* Ru (Fm-3m, No. 225), constant hydrostatic P = 8 GPa, tension ∥ [100], other σ_ij relaxed, σ and ε referenced to the state under P alone: r2SCAN [010] lateral strain at a longitudinal tensile strain of 1% -0.3 %, [010] lateral strain at a longitudinal tensile strain of 2.5% -0.8 %, [010] lateral strain at a longitudinal tensile strain of 5% -1.5 %, [010] lateral strain at a longitudinal tensile strain of 7.5% -2.1 %